Computed values

| Formula | Case | Functional | Remark | Passivation reaction energy (negative if exothermic) exchanging atoms with H2 molecules (Fermi level at mid-gap of amorphous InGaZnO4) [eV] |
|---|---|---|---|---|
| V_O–2H complex near the interface of a-SiO2 on a-InGaZnO4 | distance from interface 1 into the amorphous InGaZnO4: 2.2 Å | HSE | one site in one model; a lower structure may be missing; the passivant doesn't stay bonded at the defect; includes a wider rearrangement of the stack; an unsure charge correction; not checked against measurements | -4.25 |